DFT results

Task: estimate the r2SCAN+rVV10 result for RbCaF3(100) [Pm-3m] with a LaMg(100) [Pm-3m] overlayer.
Answer: shortest interfacial contact distance 2.63 Å and interface dipole barrier 2.45 eV

Q: What does r2SCAN+rVV10 give for Ta2Ni(110) [I4/mcm] with a TaAs2(10-1) [C2/m] overlayer, coincidence cell 3?
A: The work of separation is 3.39 J/m2, the shortest interfacial contact distance is 2.43 Å and the work function of TaAs2 minus that of Ta2Ni is 0.995 eV.

Task: estimate the r2SCAN meta-GGA result for MgNiSi2 [#11].
Answer: bulk modulus B 114 GPa

Task: estimate the r2SCAN+rVV10 result for Ga3PO7(11-20) [R3m] with a Sc2C(01-11) [P-3m1] overlayer.
Answer: shortest interfacial contact distance 1.90 Å

Q: What does r2SCAN+rVV10 give for Ca(111) on Ta2C(01−11) (anti-CdI2 structure)?
A: The work of separation is 1.94 J/m2, the effective work of adhesion min(W_sep, 2γ_metal) is 1.12 J/m2, the angle of contact is 0 ° and the interfacial separation is 2.59 Å.

Q: What does r2SCAN meta-GGA give for Ru2Si on GaSb(001)?
A: The interface energy E_int is 1.20 J/m2.

Task: estimate the r2SCAN+rVV10 result for LaBi(100) [Fm-3m] with a LiTl(110) [Pm-3m] overlayer.
Answer: work of separation 0.833 J/m2, shortest interfacial contact distance 2.81 Å and work function of LiTl minus that of LaBi -0.106 eV

Q: What does r2SCAN+rVV10 give for BeSb2Si [#122]?
A: The work of adhesion to the MgO(001) surface from r2SCAN with the rVV10 van der Waals correction is 0.72 J/m2, the γ_int with MgO(001) (r2SCAN+rVV10) is 1.49 J/m2 and the r2SCAN+rVV10 wetting ratio with MgO(001) is 0.38.

Task: estimate the r2SCAN+rVV10 with HSE06 band edges result for the ScS(100) [Fm-3m]/Ga2AsP(001) [P-4m2] [zincblende (100)] interface (remark: this method failed a lab check: a barrier's change between two metals on one substrate).
Answer: ΦBn 1.26 eV and ΦBp 0.503 eV

Task: estimate the r2SCAN+rVV10 result for monolayer MoS2 on Ti2CCl2.
Answer: work of separation without relaxation 0.300 J/m2, interfacial spacing 3.22 Å, WF of the contact 4.62 eV and shift of the vacuum level caused by the 2D overlayer 0.170 eV

Task: estimate the r2SCAN+rVV10 result for C2/c Pd5B2(100) on P42/m La2Pd2O5(110) (remark: this method failed a lab check: work of separation).
Answer: work of separation 2.16 J/m2

Task: estimate the r2SCAN+rVV10 with HSE06 band edges result for Pnma Sr2Sn(101) on I4/mmm Sr4P2O(001).
Answer: ΔEv (Sr2Sn relative to Sr4P2O) 1.32 eV and ΔEc (Sr2Sn relative to Sr4P2O) -0.0620 eV

Task: estimate the r2SCAN+rVV10 result for Re(0001) deposited on B-type pentoxide-type Nb2O5(100) (remark: this method failed a lab check: a work of adhesion's change between two substrates).
Answer: work of separation 1.47 J/m2, effective work of adhesion min(W_sep, 2γ_metal) 1.47 J/m2 and angle of contact 123 °

Q: What does r2SCAN+rVV10 give for MoTe2(0001) [P63/mmc] with a Bi2Se3(0001) [R-3m] overlayer?
A: The work of separation is 0.269 J/m2, the shortest interfacial contact distance is 3.65 Å and the interface dipole barrier is 0.0988 eV.

Task: estimate the r2SCAN+rVV10 with HSE06 band edges result for Rh(111) deposited on Ga2O3(11−20) (corundum type).
Answer: ΦBn 1.30 eV

Task: estimate the r2SCAN+rVV10 result for FeP2(101) [Pnnm] with a Pt(100) [Fm-3m] overlayer (remark: this method failed a lab check: work of separation).
Answer: work of separation 3.95 J/m2